Simulation summary

* VNi₂P₃ in #26: r2SCAN-L computed band-gap energy 0.0 eV